Computed values

rev-vdW-DF2 gives Al(CH3CH(CH3)O)(C2H5) adsorbed on Al-terminated γ-TiAl(110) a shortest bond from adsorbate Al to surface Ti of 2.69 Å, a shortest bond from adsorbate Al to surface Al of 2.79 Å, a shortest bond from adsorbate O to surface Al of 1.89 Å, a Al-C bond length within the adsorbate of 1.99 Å, a longest C-C bond length within the adsorbate of 1.54 Å and a Al-O bond length within the adsorbate of 1.88 Å.

rev-vdW-DF2 gives surface-bound Al(CH3CH(CH2)CH3)Br2 on Al3Ti (110), Al-terminated a shortest bond from adsorbate Al to surface Ti of 2.80 Å, a shortest bond from adsorbate Al to surface Al of 2.98 Å, a shortest bond from adsorbate Br to surface Al of 2.49 Å, a longest Al-Br bond length within the adsorbate of 2.66 Å, a Al-C bond length within the adsorbate of 2.00 Å and a C-C bond length within the adsorbate of 1.53 Å.